crystal, system, method, remark, change in the ferromagnetic slab's spin moment on coating [μB per molecule]
Ni(111) (clean surface), "ordered monolayer of the thiol C8H18S (R-SH → RS* + ½ H2, R = octyl), packing density 3.85 molecules/nm², 1 per supercell", optB88-vdW on rev-vdW-DF2 geometries, not checked against measurements; uncertain by about 0.2 μB, -0.3
Co(0001) (clean surface), "ordered monolayer of the alcohol C12H26O (R-OH → RO* + ½ H2, R = dodecyl), packing density 5.44 molecules/nm², 2 per supercell", optB88-vdW on rev-vdW-DF2 geometries, not checked against measurements; uncertain by about 0.2 μB, 0.0